First-principles data

| Crystal | Space group | Method | Remark | Heat of formation [eV/atom] |
|---|---|---|---|---|
| monoclinic Ru₄CoNi₅ | P2/m, #10 | PBEsol | - | 0.14 |
| trigonal NaLiBe₂P₂ | P3̄m1, #164 | PET-OMAD-S (machine-learned potential) | - | -0.49 |
| rhombohedral Ba₂AgCu₂ | R3̄m, #166 | SOGGA | - | 0.01 |
| tetragonal Ag₈Al | I4/mmm, #139 | r2SCAN+SOC | - | -0.02 |
| monoclinic InGaSSe₂ | Cc, #9 | N12 | doubtful: it includes the strain energy of another functional's geometry | -0.53 |
| tetragonal LaZn₃Si | P4mm, #99 | revTPSS | doubtful: it includes the strain energy of another functional's geometry | -0.42 |
| orthorhombic Ba₂Ni₃S₅ | Cmmm, #65 | r2SCAN | - | -1.06 |
| rhombohedral rubidium iodate | R3m, #160 | SevenNet-0+D3(BJ) (machine-learned potential) | - | -1.18 |
| Rb2HfCl4Br2 | I4/m | PET-OMAD-S (machine-learned potential) | - | -1.94 |
| cubic PdAlSn | F4̄3m, #216 | MS-B86bl | - | -0.57 |
| triclinic HfSnPtSe₃S₃ | P1, #1 | r2SCAN+rVV10 | - | -0.84 |
| orthorhombic Cd₂Zn₂STe₃ | Amm2, #38 | LDA | doubtful: it includes the strain energy of another functional's geometry | -0.41 |
| H2As2ZrO6 | P-3m1 | MACE-MPA-0+D3(BJ) (machine-learned potential) | doubtful: it relaxed to a cell whose proportions differ from the given one's by over 8% | -1.63 |
| orthorhombic Ti₃Rh | Cmcm, #63 | r2SCAN | - | -0.47 |
| AgAlSe2 | Pmn21 | PET-MAD-S 1.6 (machine-learned potential) | - | -0.63 |
| trigonal CaLa₂Te₃ | P3̄m1, #164 | PBEsol | - | -1.61 |
| cubic HfGe | Fm3̄m, #225 | r2SCAN | - | -0.69 |
| Ti3Ag | Pm-3n | PBEsol | - | -0.04 |
| GePtO4 | Cmmm | MACE-MPA-0 (machine-learned potential) | - | -1.14 |
| Nb6AlSn | Pm-3 | OFR2 | - | -0.20 |
| CsAg3Br4 | Pm-3m | PET-OMAD-S (machine-learned potential) | - | -0.48 |
| Sr3SeTe2 | Immm | r2SCAN | - | -2.14 |
| monoclinic Zn₂HgSe₂Te | Cm, #8 | HSE06 | - | -0.58 |
| tetragonal Ca₂RhLiN | P4/mmm, #123 | PET-OMat-S (machine-learned potential) | - | -0.47 |